First-principles data

Crystal, Method, Calculated largest spacing between adjacent energy levels near the Fermi level [eV], Calculated HOMO-LUMO energy gap ΔEHL [eV], measured
hexagonal zinc selenide, AM05, 1.186, 1.186, "band gap = 2.8 eV (wurtzite, 300 K, direct)"